DFT results

We ran PBEsol on the band of the rock of CH3 bonded to N (the 2nd highest in wavenumber of 3 such; 3 modes per cell) at the reacting site before the step O-H* + O-Hf(C5H5)(NMe2)2* → (O)2Hf(C5H5)(NMe2)* + HNMe2 (earlier: HfCp(NMe2)3 binds at O-H and loses NMe2 as HNMe2) on amorphous SiO<sub>2</sub> surface carrying 4.1 × 10¹⁴ OH/cm² (1.5 nm² surface cell) (remark: not checked against measurements; one small patch, and a learned potential made the glass) and found that its infrared intensity I<sub>⊥</sub> (per cell, field perpendicular to the surface plane) is 13 km/mol.
We ran PBEsol on the band of the Si-Si stretch of SiH2 bonded to two Si (mixed with the motion of the slab's own bonds; the higher in wavenumber of 2 such; one mode per cell) at the reacting site after the step SiH2(g) → SiH2* (at the two atoms of one dimer (bare Si and bare Si)) on (2×1) reconstruction of clean Si(001) (2.4 nm² surface cell) (remark: not checked against measurements; the product may have lower forms) and found that its infrared intensity I<sub>⊥</sub> (per cell, field perpendicular to the surface plane) is 0.1 km/mol.